Calculated properties

Hg₃MgSe₄ in Pm-3m, no. 221; PET-OMat-S (machine-learned potential); Voigt–Reuss–Hill shear modulus: 23.90 GPa; VRH-averaged elastic modulus E: 62.93 GPa; ω_max(Γ) of the simulation cell: 145.9 cm^-1; Poisson's ratio (Hill): 0.317; v_L (polycrystal): 3.289 km/s; polycrystalline transverse sound velocity: 1.704 km/s
TiZrSr₂O₆ in C2/m, no. 12; MACE-MPA-0+D3(BJ) (machine-learned potential) (remark: without LO-TO splitting); highest-frequency Γ mode without LO–TO splitting: 798 cm^-1